Formula & Symmetry & Case & Theory & Remark & Result \\
\hline
Fe3In4 & C2/m & at p = 12 GPa & PBEsol & - & density of states within about 0.4 eV of the Fermi level 0.812 states/eV per atom; largest spin moment on one atom 1.801 μB \\
Hf3Si4C2Ge5 & R3m & - & rSCAN & - & density of states within about 0.4 eV of the Fermi level 0.419 states/eV per atom \\
Ag3Te6BrCl2 & P1 & at 6 GPa & SG4 & doubtful: the average over energy may be far from the value at the Fermi level itself, and can even change the other way & density of states within about 0.4 eV of the Fermi level 0.241 states/eV per atom \\
HfTiTl4Al6 & I-42m & - & v2-sregTM & - & density of states within about 0.4 eV of the Fermi level 0.459 states/eV per atom \\
Ba2InTe4 & P21/m & - & WC & - & density of states within about 0.4 eV of the Fermi level 0.093 states/eV per atom \\
CaMn7O12 & Im-3 & - & PBEsol & not the ground state & density of states within about 0.4 eV of the Fermi level 0.363 states/eV per atom; largest spin moment on one atom 3.724 μB \\
MoReS4 & P21/m & - & r²SCAN+D3(BJ) & - & density of states within about 0.4 eV of the Fermi level 0.268 states/eV per atom \\
HfTiZr2Pt2Si6 & Cm & - & LDA & - & density of states within about 0.4 eV of the Fermi level 0.533 states/eV per atom \\
CuSn4 & P3121 & - & rev-vdW-DF2 & - & density of states within about 0.4 eV of the Fermi level 0.468 states/eV per atom \\
MgAgZn2Se4 & Fmm2 & - & r²SCAN+SOC & - & density of states within about 0.4 eV of the Fermi level 0.496 states/eV per atom \\
NiVO4 & Imma & ε_biax = +2.4% in the (001) plane, all other strains zero & GAM & - & density of states within about 0.4 eV of the Fermi level 0.499 states/eV per atom; spin polarisation near the Fermi level -17.49 %; largest spin moment on one atom 1.046 μB \\
niobium(IV) sulfide & P63/mmc & under uniaxial strain of -2% in the [11-20] direction & rev-vdW-DF2 & - & density of states within about 0.4 eV of the Fermi level 0.579 states/eV per atom \\
Sc6PSb5 & C2/m & - & vdW-DF-C09 & - & density of states within about 0.4 eV of the Fermi level 0.221 states/eV per atom \\
NbSTe & Cm & at p = 1.5 GPa & r²SCAN+rVV10 & doubtful: the average over energy may be far from the value at the Fermi level itself, and can even change the other way & density of states within about 0.4 eV of the Fermi level 0.621 states/eV per atom \\
SnPt3S4Se4 & P3m1 & at 2 GPa & SCAN+rVV10 & - & density of states within about 0.4 eV of the Fermi level 0.107 states/eV per atom \\
MnIn2Al6 & P-62c & - & PBEsol & - & density of states within about 0.4 eV of the Fermi level 0.468 states/eV per atom; spin polarisation near the Fermi level -6.55 %; largest spin moment on one atom 2.691 μB \\